Simulation summary

| crystal | symmetry | functional | net moment [μB/atom] |
|---|---|---|---|
| TaAlB4 | P6/mmm | r2SCAN | 0.00 |
| BaMg11Al | C2/m | r2SCAN | 0.00 |
| Fe2Co13 | C2/m, monoclinic | r2SCAN | 2.04 |
| Y2CoSn6 | Cmmm | r2SCAN | 0.00 |
| Cd5TeSe4 | Imm2 | r²SCAN+rVV10 | 0.00 |
| CsNa5Hg3 | Cmcm | r2SCAN | 0.00 |
| La11CuIn8Ga12O48 | P1, triclinic | r²SCANh | 0.00 |
| CeNiRh2B | P4mm, tetragonal | r2SCAN | 0.00 |